4H-SiC (P63mc), Ca on Si's site, on the quasi-cubic site of Si, net spin 1 μB at charge -1 and 0 μB at charge -2 / HSE06 (remark: from an extrapolated curve; such barriers missed their lab check, and real ones can be far lower) / classical hole trapping barrier from configuration-coordinate potential energy curves, defect charge -2 before capture: 1.16 eV
rutile (TiO<sub>2</sub>), Ag replacing Ti, net spin 1 μB at charge -2 and 0 μB at charge -3 / DD-r²SCAN (remark: depends on the cell's size; the host also self-traps holes; from an extrapolated curve; such barriers missed their lab check, and real ones can be far lower) / classical hole trapping barrier from configuration-coordinate potential energy curves, defect charge -3 before capture: 0.54 eV
α-GaN, N-on-Ga antisite, net spin 1 μB at charge -1 and 2 μB at charge -2 / HISS (remark: the spin is unsure; from an extrapolated curve; such barriers missed their lab check, and real ones can be far lower) / classical hole trapping barrier from configuration-coordinate potential energy curves, defect charge -2 before capture: 1.25 eV
diamond cubic Si (Fd-3m), interstitial Ti, net spin 3 μB at charge +1 and 2 μB at charge 0 / DD-r²SCAN (remark: this level is far from its measurements; from an extrapolated curve; such barriers missed their lab check, and real ones can be far lower) / classical electron-capture energy barrier from the crossing of the configuration-coordinate curves, initial charge +1: 0.08 eV
low quartz (SiO<sub>2</sub>), interstitial Pt, net spin 0 μB at charge +2 and 1 μB at charge +1 / HISS (remark: a lower electronic state was found; such barriers missed their lab check, and real ones can be far lower) / classical hole trapping barrier from configuration-coordinate potential energy curves, defect charge +1 before capture: 0.33 eV / activation barrier for capture of a hole at charge +1, Marcus model: 0.10 eV
beta-Si3N4 (P63/m), As on N's site, on the N site with 3 Si neighbours at a mean 1.74 Å, net spin 1 μB at charge -1 and 0 μB at charge -2, in a metastable form at charge -2 / HSE06 (remark: one charge is never the lowest (negative U); such barriers missed their lab check, and real ones can be far lower) / classical electron-capture energy barrier from the crossing of the configuration-coordinate curves, initial charge -1: 0.15 eV / Marcus barrier for conduction-band electron capture by the -1 charge state: 0.14 eV / activation barrier for capture of a hole at charge -2, Marcus model: 1.77 eV
wurtzite AlN (P63mc), Zn on Al's site, net spin 1 μB at charge 0 and 0 μB at charge -1 / HISS (remark: from an extrapolated curve; such barriers missed their lab check, and real ones can be far lower) / classical hole trapping barrier from configuration-coordinate potential energy curves, defect charge -1 before capture: 0.12 eV
Si2N2O (Cmc21), vacancy of Si, net spin 1 μB at charge -1 and 0 μB at charge -2, in a metastable form at charge -2 / HSE06 (remark: one charge is never the lowest (negative U); the carrier changes its orbital on the way; from an extrapolated curve; such barriers missed their lab check, and real ones can be far lower) / classical hole trapping barrier from configuration-coordinate potential energy curves, defect charge -2 before capture: 0.51 eV
alpha-Al2O3 (R-3c), Os on Al's site, net spin 1 μB at charge -2 and 0 μB at charge -3 / HISS (remark: one charge is never the lowest (negative U); a lower electronic state was found; the carrier changes its orbital on the way; one vibration describes it poorly; such barriers missed their lab check, and real ones can be far lower) / classical electron-capture energy barrier from the crossing of the configuration-coordinate curves, initial charge -2: 0.77 eV / Marcus barrier for conduction-band electron capture by the -2 charge state: 0.22 eV / activation barrier for capture of a hole at charge -3, Marcus model: 1.97 eV
monoclinic HfO<sub>2</sub>, Au replacing Hf, net spin 1 μB at charge 0 and 0 μB at charge -1 / HISS (remark: one charge is never the lowest (negative U); the host also self-traps holes; from an extrapolated curve; such barriers missed their lab check, and real ones can be far lower) / classical hole trapping barrier from configuration-coordinate potential energy curves, defect charge -1 before capture: 0.01 eV
bixbyite In<sub>2</sub>O<sub>3</sub> (Ia-3), vanadium replacing In, on the In site with 6 O neighbours at a mean 2.19 Å, net spin 1 μB at charge +1 and 2 μB at charge 0 / HISS (remark: the carrier changes its orbital on the way; the host also self-traps holes; from an extrapolated curve; such barriers missed their lab check, and real ones can be far lower) / classical hole trapping barrier from configuration-coordinate potential energy curves, defect charge 0 before capture: 0.26 eV
ordered Hf<sub>0.5</sub>Zr<sub>0.5</sub>O<sub>2</sub> (Pc), Mg replacing Hf, net spin 1 μB at charge +1 and 0 μB at charge 0, in a metastable form at charge 0 / HISS (remark: the same atoms are lower as another defect; such barriers missed their lab check, and real ones can be far lower) / classical electron-capture energy barrier from the crossing of the configuration-coordinate curves, initial charge +1: 2.08 eV / Marcus barrier for conduction-band electron capture by the +1 charge state: 1.94 eV
Ga1 In1 O4 Zn1 (P2/m), Zn vacancy defect neighboring interstitial H, with its cations ordered, net spin 1 μB at charge +2 and 0 μB at charge +1 / r2SCAN (remark: one charge would lose its carrier to a band; such barriers missed their lab check, and real ones can be far lower) / classical electron-capture energy barrier from the crossing of the configuration-coordinate curves, initial charge +2: 0.29 eV
monoclinic ZrO<sub>2</sub>, Si replacing Zr, net spin 1 μB at charge +1 and 0 μB at charge 0, in a metastable form at charge 0 / r2SCAN (remark: it has rearranged away from the named sites; the host also self-traps holes; from an extrapolated curve; such barriers missed their lab check, and real ones can be far lower) / classical hole trapping barrier from configuration-coordinate potential energy curves, defect charge 0 before capture: 0.12 eV / activation barrier for capture of a hole at charge 0, Marcus model: 0.15 eV
A-type La<sub>2</sub>O<sub>3</sub>, O vacancy defect, on the O site with 6 La neighbours at a mean 2.73 Å, net spin 0 μB at charge 0 and 1 μB at charge -1 / DD-r²SCAN (remark: one charge is never the lowest (negative U); from an extrapolated curve; such barriers missed their lab check, and real ones can be far lower) / classical electron-capture energy barrier from the crossing of the configuration-coordinate curves, initial charge 0: 0.06 eV / Marcus barrier for conduction-band electron capture by the 0 charge state: 0.07 eV
diamond-cubic Ge (Fd-3m), Sn on Ge's site next to interstitial H, net spin 1 μB at charge 0 and 0 μB at charge -1 / HSE06 (remark: one charge is never the lowest (negative U); such barriers missed their lab check, and real ones can be far lower) / classical electron-capture energy barrier from the crossing of the configuration-coordinate curves, initial charge 0: 0.48 eV / Marcus barrier for conduction-band electron capture by the 0 charge state: 0.50 eV / activation barrier for capture of a hole at charge -1, Marcus model: 0.04 eV